First-principles data

InPt<sub>2</sub>U<sub>2</sub> (space group P4/mbm) was studied in r²SCAN, where its U 6d orbital occupancy per atom equals 2.6, its occupied U 6d band center relative to the Fermi level equals -3.16 eV, its U 5f orbital occupancy per atom equals 2.9, its occupied U 5f band center relative to the Fermi level equals -0.76 eV, its Pt 5d orbital occupancy per atom equals 8.7 and its occupied Pt 5d band center relative to the Fermi level equals -3.96 eV. Within r²SCAN, KTP-type KSnO<sub>5</sub>P is found to have a mean Bader charge on potassium atoms of 0.89 e, a mean Bader charge on tin atoms of 2.66 e, a mean Bader charge on phosphorus atoms of 3.88 e and a mean Bader charge on oxygen atoms of -1.49 e. Sn<sub>3</sub>Pd<sub>12</sub>As (space group P4/mmm) was studied in r²SCAN, where its average Bader volume per Pd atom equals 15.9 Å3, its average Bader volume per Sn atom equals 15.5 Å3 and its average Bader volume per As atom equals 15.5 Å3. Within r²SCAN, GaNbCo<sub>2</sub> (space group P6<sub>3</sub>/mmc) is found to have a Ga 4p orbital occupancy per atom of 2.6 and an occupied Ga 4p band center relative to the Fermi level of -3.28 eV. Within r²SCAN, Zn<sub>2</sub>Ti<sub>3</sub>O (space group P4<sub>1</sub>32) is found to have a shortest Ti–O distance of 2.12 angstrom and a first-neighbor distance r(Zn–Zn) of 2.51 angstrom. TmRu$_{3}$B$_{2}$ (space group P6/mmm) was studied in r²SCAN, where its abs. cross section per particle volume (small sphere in water, 400–700 nm) equals 17 μm²/μm³ and its abs. cross section per particle volume (small sphere in water, 700–1350 nm) equals 4.4 μm²/μm³. SrVRuAs2 (space group I-4m2) was studied in r²SCAN, where its magnitude of C<sub>Q</sub>(V) equals 4.01 MHz, its highest nuclear quadrupole resonance frequency of vanadium equals 0.787 MHz, its Ru-site V<sub>zz</sub> equals 4.00 ×10²¹ V/m², its EFG asymmetry parameter η at the Ru site equals 0.34, its magnitude of C<sub>Q</sub>(Ru) equals 44.5 MHz and its highest nuclear quadrupole resonance frequency of ruthenium equals 13.1 MHz. Fe<sub>8</sub>Cr (space group I4/mmm) was studied in r²SCAN, where its volume dependence of the magnetic moment, ∂ln m/∂ln V equals 0.80 and its hydrostatic bulk modulus equals 163 GPa. Within r²SCAN, RuAuZn2 (space group P4/mmm) is found to have an imaginary dielectric function ε<sub>2</sub> (interband only) at 3 eV of 11 and an imaginary dielectric function ε<sub>2</sub> (interband only) at 5 eV of 8.2. Dy<sub>2</sub>CuS<sub>2</sub>O<sub>14</sub>Te<sub>2</sub> (space group P-1) was studied in r2SCAN+U, where its mean Bader charge on dysprosium atoms equals 2.32 e, its mean Bader charge on copper atoms equals 1.27 e, its mean Bader charge on tellurium atoms equals 2.43 e, its mean Bader charge on sulfur atoms equals 4.09 e and its mean Bader charge on oxygen atoms equals -1.35 e. Within r²SCAN, Nb3WFe8 (space group P3m1) is found to have a formation energy of 0.02 eV atom⁻¹. Ti6RhBi2 (space group P-62m) was studied in r²SCAN, where its elastic tensor component C<sub>11</sub> equals 170 GPa, its elastic tensor component C<sub>12</sub> equals 103 GPa, its elastic tensor component C<sub>13</sub> equals 69.3 GPa, its elastic tensor component C<sub>33</sub> equals 147 GPa and its elastic tensor component C<sub>44</sub> equals 62.7 GPa. Within r²SCAN, Mo<sub>2</sub>O<sub>11</sub>P<sub>2</sub> (space group Pnma) is found to have a CBM effective mass of 3.60 m0. Within r2SCAN+rVV10, BiEuLi (space group Pnma) is found to have a site-projected magnetic moment of Eu of 6.92 μ_B and a site-projected magnetic moment of Bi of -0.06 μ_B. InMgYSe<sub>3</sub> (space group Cmcm) was studied in r2SCAN+rVV10, where its E(VB) − E(VB−1) equals 0.35 eV. Within HSE, Bi<sub>3</sub>CmS<sub>6</sub> (space group P2<sub>1</sub>/m) is found to have a calculated energy band gap of 1.86 eV. Within r²SCAN, Ba2Zr6O13 (space group C2/m) is found to have a reflectivity for light of wavelength 450 nm of 14 %, a reflectivity for light of wavelength 550 nm of 11 %, a reflectivity for light of wavelength 633 nm of 12 % and a reflectivity for light of wavelength 650 nm of 13 %. Rb$_{4}$KAg$_{3}$F$_{12}$ (space group I4/mmm) was studied in r²SCAN, where its energy above the convex hull equals 9 meV per atom, its cohesive energy of the solid equals 3.35 eV atom⁻¹ and its ρ equals 4.40 g/cm³. Within r²SCAN, ZnNi<sub>4</sub>Y<sub>2</sub>As<sub>3</sub> (space group P-4m2) is found to have a reflectivity for light of wavelength 450 nm of 41 %, a reflectivity for light of wavelength 550 nm of 42 %, a reflectivity for light of wavelength 633 nm of 44 % and a reflectivity for light of wavelength 650 nm of 45 %. Within HSE, InBi<sub>2</sub>AgSe<sub>5</sub> (space group Cmc2<sub>1</sub>) is found to have a calculated energy band gap of 1.39 eV. WZrGe (space group Pnma) was studied in r²SCAN, where its imaginary dielectric function ε<sub>2</sub> (interband only) at 3 eV equals 16 and its imaginary dielectric function ε<sub>2</sub> (interband only) at 5 eV equals 11. Within r2SCAN+rVV10, NaCeTeSe (space group R3m) is found to have a total magnetic moment per atom of 0.00 μ_B/atom. Rh<sub>4</sub>CoCa<sub>2</sub>B<sub>4</sub> (space group Fmmm) was studied in r²SCAN, where its average Bader volume per Ca atom equals 12.3 Å3, its average Bader volume per Co atom equals 13.0 Å3, its average Bader volume per Rh atom equals 16.9 Å3 and its average Bader volume per B atom equals 9.2 Å3. Zn<sub>3</sub>Pt<sub>4</sub>Mn (space group I4/mmm) was studied in r²SCAN, where its calculated energy band gap equals 0.00 eV.